Calculated properties

## kesterite Ag2SnTe4Zn, light: sun, lifetime: 1, gap: HSE06, bands: hse06
AMSET (on HSE06's bands) results
μe in the photovoltaic cell: 1723.2 cm²/Vs
hole mobility in the cell: 173.8 cm²/Vs

## Sr3Si2As4 (C2/c)
AMSET (on r²SCAN's bands) results
μe in the photovoltaic cell: 55.2 cm²/Vs
hole mobility in the cell: 31.0 cm²/Vs

## LaPS (Pnma)
AMSET (on r²SCAN's bands) results
μe in the photovoltaic cell: 108.7 cm²/Vs
hole mobility in the cell: 5.0 cm²/Vs

## Cs2HgSe2 (Pbam)
AMSET (on r²SCAN's bands) results
μe in the photovoltaic cell: 12.4 cm²/Vs
hole mobility in the cell: 1.1 cm²/Vs

## Cu4S4Ti (I-42m, No. 121)
AMSET (on r²SCAN's bands) results
μe in the photovoltaic cell: 111.3 cm²/Vs
hole mobility in the cell: 54.8 cm²/Vs

## Sb4SiS8 (F-43m)
AMSET (on r²SCAN's bands) results
μe in the photovoltaic cell: 56.2 cm²/Vs
hole mobility in the cell: 19.1 cm²/Vs

## Al4GaSb5 (Imm2, No. 44)
AMSET (on r²SCAN's bands) results
μe in the photovoltaic cell: 893.4 cm²/Vs
hole mobility in the cell: 624.4 cm²/Vs

## As2CuGa3Te2 (P-4m2, No. 115)
AMSET (on r²SCAN's bands) results
μe in the photovoltaic cell: 3735.9 cm²/Vs
hole mobility in the cell: 454.8 cm²/Vs

## As5BrCa8 (I-4, No. 82), light: lamp, lifetime: 1, gap: HSE06, bands: semilocal, shift: -0.47
AMSET (on r²SCAN's bands) results
remark: with an input set by hand
μe in the photovoltaic cell: 10.2 cm²/Vs
hole mobility in the cell: 29.5 cm²/Vs

## AlIn3N4 (Cm, No. 8)
AMSET (on r²SCAN's bands) results
μe in the photovoltaic cell: 2119.6 cm²/Vs
hole mobility in the cell: 72.0 cm²/Vs

## NaNbS6 (Cc, No. 9)
AMSET (on r²SCAN's bands) results
μe in the photovoltaic cell: 2.1 cm²/Vs
hole mobility in the cell: 2.8 cm²/Vs

## As3PSn2Zn2 (C2, No. 5)
AMSET (on r²SCAN's bands) results
μe in the photovoltaic cell: 8781.9 cm²/Vs
hole mobility in the cell: 353.3 cm²/Vs

## orthorhombic N2SnZn (Pna21, No. 33), light: lamp, lifetime: 1, gap: HSE06, bands: semilocal, shift: -0.14
AMSET (on r²SCAN's bands) results
remark: with an input set by hand
μe in the photovoltaic cell: 3882.8 cm²/Vs
hole mobility in the cell: 52.6 cm²/Vs

## As4Se8Si (F-43m, No. 216)
AMSET (on r²SCAN's bands) results
μe in the photovoltaic cell: 175.1 cm²/Vs
hole mobility in the cell: 47.2 cm²/Vs

## AlGa3Se4 (P63mc, No. 186)
AMSET (on r²SCAN's bands) results
μe in the photovoltaic cell: 91.2 cm²/Vs
hole mobility in the cell: 77.4 cm²/Vs

## In3AlP4 (P-43m)
AMSET (on r²SCAN's bands) results
μe in the photovoltaic cell: 1136.9 cm²/Vs
hole mobility in the cell: 75.9 cm²/Vs

## anti-Ruddlesden–Popper As2Ca4O, light: lamp, lifetime: 1, gap: HSE06, bands: semilocal, shift: -0.13
AMSET (on r²SCAN's bands) results
remark: with an input set by hand
μe in the photovoltaic cell: 62.3 cm²/Vs
hole mobility in the cell: 21.3 cm²/Vs

## Hg2BeTe3 (Cmc21)
AMSET (on r²SCAN's bands) results
μe in the photovoltaic cell: 795.4 cm²/Vs
hole mobility in the cell: 67.8 cm²/Vs

## SnGe2O6 (C2/c)
AMSET (on r²SCAN's bands) results
μe in the photovoltaic cell: 82.4 cm²/Vs
hole mobility in the cell: 2.5 cm²/Vs